compound, space group, case, method, remark, result, experiment
tetragonal MgSn3O4, "P4mm, no. 99", -, LDA, -, orientationally averaged effective hole mass (harmonic average) 0.969 m_0, -
α-stannous selenide, -, +0.75% shear strain between [001] and [100], LDA, -, orientationally averaged effective hole mass (harmonic average) 0.234 m_0, "unstrained SnSe (orthorhombic, Pnma): hole mass = 0.15 m_e (density-of-states)"
trigonal Sc3C2I, "P-3m1, no. 164", -, r²SCAN, -, orientationally averaged effective hole mass (harmonic average) 0.396 m_0, -
orthorhombic ordered W0.75Mo0.25Se2, "Imm2, no. 44", -1.5% uniaxial strain along [001], GFN1-xTB (tight binding), -, orientationally averaged effective hole mass (harmonic average) 1.256 m_0, -
NaAuC2N2, R-3, -1% biaxial strain in the (0001) plane, r²SCAN, doubtful, orientationally averaged effective hole mass (harmonic average) 0.388 m_0, -
Ge2O3H2, R-3, +2.25% shear strain between [11-20] and [1-100], rev-vdW-DF2, -, orientationally averaged effective hole mass (harmonic average) 2.688 m_0; energy difference ΔE with respect to the unstrained lattice 0.177 meV atom⁻¹; τ_shear 0.172 GPa, -
tetragonal Pb2SrCl6, "I4/mmm, no. 139", -, LDA, -, orientationally averaged effective hole mass (harmonic average) 2.051 m_0, -
trigonal C5Si, "P3m1, no. 156", "+1.5% biaxial strain in the (0001) plane, other dimensions held", PBE, -, orientationally averaged effective hole mass (harmonic average) 0.521 m_0, -
tetragonal ordered Hf0.75Ti0.25S2, "I-42m, no. 121", -, PBEsol, -, orientationally averaged effective hole mass (harmonic average) 0.476 m_0, -
SnCdSeTe, Pmm2, -, GLLB-SC, -, orientationally averaged effective hole mass (harmonic average) 0.501 m_0, -
8H-zinc monosulfide, -, at 2 GPa, PBEsol, -, orientationally averaged effective hole mass (harmonic average) 0.393 m_0, ZnS (phase not stated) at ambient pressure: hole mass = 0.58 m_e
Sr2HfTiO6, I4/m, -, revPBE, doubtful, orientationally averaged effective hole mass (harmonic average) 2.068 m_0, -
tetragonal ordered Hf0.5Zr0.5O2, "P-4m2, no. 115", +2% uniaxial strain along [110], vdW-DF2, doubtful, orientationally averaged effective hole mass (harmonic average) 1.557 m_0, -
tetragonal ordered Cd0.8Zn0.2Se, "I-4m2, no. 119", -0.8% uniaxial strain along [001], PBEsol, -, "orientationally averaged effective hole mass (harmonic average) 0.154 m_0; energy difference ΔE with respect to the unstrained lattice 0.173 meV atom⁻¹; uniaxial stress (+ tensile, − compressive) -0.226 GPa", -
orthorhombic MgPb2S2Se, "Imm2, no. 44", -, GLLB-SC, -, orientationally averaged effective hole mass (harmonic average) 0.365 m_0, -
InGa2Al3P6, P31m, -, PBE, -, orientationally averaged effective hole mass (harmonic average) 0.305 m_0; GH 44.17 GPa; aggregate Young's modulus Y (VRH) 111.1 GPa; elastic modulus C11 141.5 GPa; elastic modulus C12 51.20 GPa, -